{"formula": "rhombohedral InB4N2As3", "sg": "R3m", "xc": "SevenNet-0 (machine-learned potential)", "formation energy per atom [eV per atom]": 0.15}
{"formula": "Ag2CdGeTe4", "sg": "I-42m", "xc": "SCAN+rVV10", "formation energy per atom [eV per atom]": -0.13}
{"formula": "triclinic TiZrHfTeS5", "sg": "P1", "xc": "r2SCAN+D3(BJ)", "formation energy per atom [eV per atom]": -1.62}
{"formula": "In3GaN4", "sg": "P-4m2", "xc": "LDA", "formation energy per atom [eV per atom]": -0.31}
{"formula": "tetragonal RuCs2ClBr5", "sg": "I4mm", "xc": "mBEEF", "formation energy per atom [eV per atom]": -1.31}
{"formula": "monoclinic Sn3SSe2", "sg": "C2/c", "xc": "WC", "remark": "doubtful: it includes the strain energy of another functional's geometry", "formation energy per atom [eV per atom]": -0.51}
{"formula": "orthorhombic Ag-Zn-Ga compound Ag4Zn2Ga", "sg": "Cmmm", "xc": "HSE06", "formation energy per atom [eV per atom]": 0.01}
{"formula": "orthorhombic Mo3RuCN", "sg": "Imm2", "xc": "rev-vdW-DF2", "remark": "doubtful: it includes the strain energy of another functional's geometry", "formation energy per atom [eV per atom]": -0.10}